Task: estimate the HSE06 on r²SCAN+rVV10 geometries result for 3R-stacked bilayer MoSe₂ (AbA BcB) (out-of-plane pressure of 2 GPa, stacking labeled bottom to top, anions in uppercase) (remark: not checked against measurements).
Answer: theoretical band gap 1.54 eV

Q: What does DFT-LDA give for orthorhombic antipolar ZrO₂ (space group No. 61, Pbca) containing scandium on 6.25% of its cation sites and charge-balancing oxygen vacancies on 1.56% of its O sites (on a (111) polar-phase template at -2% epitaxial strain, in its own energetically favored orientation, one Zr₃₀Sc₂O₆₃ quasirandom configuration) (remark: not checked against measurements)?
A: The theoretical band gap (counting any defect levels) is 3.34 eV.

Task: estimate the GGA-PBEsol result for tetragonal (P42/nmc) Hf0.5Zr0.5O2 with Se on 3.12% of the anion sites (stress-free, one quasi-random Hf16Zr16O62Se2 cell) (remark: not checked against measurements; the tetragonal cell is distorted, and is tetragonal only on average).
Answer: theoretical band gap (counting any defect levels) 2.46 eV

Q: What does HSE06 on r²SCAN+rVV10 geometries give for tetragonal HfO₂ (P42/nmc) whose cation sites are 3.12% La and 3.12% Al and whose O sites are 1.56% vacant for charge compensation (zero stress, one Hf₃₀LaAlO₆₃ special quasirandom structure (SQS)) (remark: not checked against measurements; the tetragonal cell is distorted, and is tetragonal only on average)?
A: The theoretical band gap (counting any defect levels) is 5.96 eV.

Q: What does HSE06 on r²SCAN+rVV10 geometries give for polar orthorhombic (Pca21) ZrO2 with Gd on 12.5% of the cation sites and compensating vacancies on 3.12% of the O sites ((111) film at +2% biaxial strain, one quasi-random Zr28Gd4O62 cell) (remark: not checked against measurements; the polar phase is strongly distorted; a more distorted form of the stress-free polar phase is lower; 4f levels left out)?
A: The theoretical band gap (counting any defect levels) is 5.06 eV.

Q: What does GGA-PBEsol give for Sc-substituted GaN in the layered hexagonal phase, kept flat, with Sc at 25% cation-site occupancy (-2% biaxial strain relative to the wurtzite phase's (0001) plane, one Ga₃₆Sc₁₂N₄₈ SQS cell) (remark: the same calculation in HSE06 missed its lab check)?
A: The theoretical band gap (counting any defect levels) is 2.21 eV.

Task: estimate the r²SCAN+rVV10 result for a 180° wall with an (110) wall plane in the polar o-phase (Pca2_1) of HfO₂ (a twin that exchanges a and b, by the operation (b,a,-c)) (remark: not checked against measurements).
Answer: theoretical band gap (of a single domain, on the supercell's k-mesh) 4.99 eV, theoretical band gap (with the walls, on the supercell's k-mesh) 4.62 eV, valence band edge relative to a single domain's 0.21 eV and conduction band edge relative to a single domain's -0.17 eV

Task: estimate the HSE06 on r²SCAN+rVV10 geometries result for rock salt Ga0.75Sc0.25N with Lu on 12.5% of the cation sites (stress-free, one quasi-random Ga30Sc12Lu6N48 cell) (remark: this method missed its lab check).
Answer: theoretical band gap (counting any defect levels) 2.72 eV

Q: What does HSE06 on r²SCAN+rVV10 geometries give for Lu-substituted GaN in the layered hexagonal phase, kept flat, with Lu at 16.7% cation-site occupancy (zero stress, one Ga₄₀Lu₈N₄₈ special quasirandom structure (SQS)) (remark: this method missed its lab check)?
A: The theoretical band gap (counting any defect levels) is 2.41 eV.

Q: What does HSE06 on r²SCAN+rVV10 geometries give for polar orthorhombic (Pca21) HfO2 with Lu on 12.5% of the cation sites and Ta on 12.5% of the cation sites (stress-free, one quasi-random Hf24Lu4Ta4O64 cell) (remark: not checked against measurements)?
A: The theoretical band gap (counting any defect levels) is 5.22 eV.

Q: What does HSE06 on r²SCAN+rVV10 geometries give for Hf₀.₅Zr₀.₅O₂ (Pca2₁) doped with Ge at 6.25% of the cation sublattice (film orientation (111), biaxial strain +2%, one Hf₁₅Zr₁₅Ge₂O₆₄ SQS, switching path: uniform, via Pbcm, oxygen through the cation planes)?
A: The theoretical band gap (at the transition state) is 5.13 eV.

Q: What does optB86b-vdW give for monolayer H-WSTe (S-W-Te from bottom to top) on monolayer MoSe₂ with AbA BaB stacking (bottom-up stacking notation, uppercase anions, strained into a commensurate 1×1 cell) (remark: not checked against measurements)?
A: The theoretical band gap is 0.66 eV.